DFT results

As3 Ca3 Ga1 in Pnma, no. 62, C_As center
functional: derived from HSE06, and from the study of a defect (r2SCAN+rVV10, against HSE06's band edges, with one trapped carrier's self-interaction removed)
formation energy of the ionized C dopant with the Fermi level at the valence band maximum: 3.20 eV

chalcopyrite MgGeAs2, C_As center
functional: derived from HSE06, and from a hydrogen-like model (on r2SCAN+rVV10's band mass), and from the study of a defect (r2SCAN+rVV10, against HSE06's band edges)
formation energy of the ionized C dopant with the Fermi level at the valence band maximum: 3.02 eV